At the HSE06 hybrid DFT level, interstitial O near the interface of a-SiO2 on a-InGaZnO4 (interface model 2) (4.0 Å from interface 2 in the amorphous InGaZnO4 layer, with 2 In and 1 Zn nearest neighbors at charge +2 versus 2 In and 1 Zn at charge -2) (remark: one site in one model; shallow levels aren't counted; the defect moves or rebonds away from this site) shows a lowest-formation-energy charge state with the Fermi level at the valence band edge of amorphous InGaZnO4 of 2 e and a stable charge state at the CBM of amorphous InGaZnO4 of -2 e.